First-principles data

We ran GGA-PBEsol on As substituting for Sn (site 2 of 2) in SnSi3 in P3m1 (1 in 8) and found that its density of states within about 0.4 eV of the Fermi level is 0.167 states/eV per atom.
We ran GGA-PBEsol on V<sub>2</sub>Co<sub>3</sub>Ni in C2 and found that its density of states within about 0.4 eV of the Fermi level is 1.346 states/eV per atom, its spin polarisation near the Fermi level is -22.32 %, its largest spin moment on one atom is 0.759 μB and its energy of mixing from VNi2 and VCo2 in the Immm structure is 10.36 meV/atom.
When Rb<sub>2</sub>VBr<sub>6</sub> in Fm-3m is calculated with HLE17, the density of states within about 0.4 eV of the Fermi level is 0.688 states/eV per atom, the spin polarisation near the Fermi level is 75.32 % and the largest spin moment on one atom is 1.536 μB.
When Cu<sub>Ni</sub> in MnFe<sub>4</sub>Pt<sub>3</sub>Ni<sub>2</sub> in C2/m (1-in-6 replacement) is calculated with r²SCAN+rVV10, the density of states within about 0.4 eV of the Fermi level is 0.595 states/eV per atom, the spin polarisation near the Fermi level is -54.68 %, the net spin moment of the cell is 55.61 μB and the largest spin moment on one atom is 3.810 μB.
When a neutral Cu vacancy (next to 10 Zn) in MgCu3Zn9 in P-1 (26-atom cell) is calculated with LDA, the density of states within about 0.4 eV of the Fermi level is 0.252 states/eV per atom.
When Hf6Ir5Rh in P-1 is calculated with r²SCAN+rVV10, the density of states within about 0.4 eV of the Fermi level is 0.441 states/eV per atom.
When Cl<sub>N</sub> in Ti<sub>2</sub>AlN MAX phase (1-in-8 replacement) is calculated with HISS, the density of states within about 0.4 eV of the Fermi level is 0.334 states/eV per atom.
When neutral V<sub>Ni</sub> (site 3 of 5) in Mn<sub>3</sub>FeNi<sub>12</sub> in Cmmm (calculated in a cell of 32 atoms) is calculated with GGA-PBEsol, the density of states within about 0.4 eV of the Fermi level is 1.048 states/eV per atom, the spin polarisation near the Fermi level is 4.15 %, the net spin moment of the cell is 37.36 μB and the largest spin moment on one atom is 3.237 μB.
We ran AM05 on CaYSn2 in P4/mmm and found that its density of states within about 0.4 eV of the Fermi level is 0.595 states/eV per atom.
When N substituting for C (next to 6 Nb) in TiNbCAs in P-3m1 (1 in 8) is calculated with OFR2, the density of states within about 0.4 eV of the Fermi level is 0.306 states/eV per atom.
We ran HISS on Sn<sub>7</sub>Ge<sub>2</sub>Si<sub>7</sub> in P2 and found that its density of states within about 0.4 eV of the Fermi level is 0.006 states/eV per atom.
When Cu<sub>Ru</sub> in RuNi<sub>3</sub>Al<sub>4</sub> in Cmmm (1-in-4 replacement) is calculated with r²SCAN, the density of states within about 0.4 eV of the Fermi level is 0.427 states/eV per atom.
We ran rVV10 on neutral V<sub>Mo</sub> in TiMo<sub>2</sub>TaS<sub>8</sub> in P-6m2 (calculated in a cell of 36 atoms) and found that its density of states within about 0.4 eV of the Fermi level is 0.386 states/eV per atom.
We ran HSE12s on Na<sub>Y</sub> in tetragonal YC<sub>2</sub> in I4/mmm (1-in-8 replacement) and found that its density of states within about 0.4 eV of the Fermi level is 0.208 states/eV per atom.
When neutral Nb<sub>Ta</sub> (site 2 of 2) in V<sub>2</sub>NbTa<sub>2</sub>C<sub>5</sub> in R3m (calculated in a cell of 40 atoms) is calculated with AM05, the density of states within about 0.4 eV of the Fermi level is 0.453 states/eV per atom.
We ran r²SCAN+rVV10 on neutral B<sub>Co</sub> in La<sub>2</sub>Rh<sub>3</sub>Co<sub>2</sub>B<sub>4</sub> in Fmmm (calculated in a cell of 33 atoms) and found that its density of states within about 0.4 eV of the Fermi level is 0.356 states/eV per atom.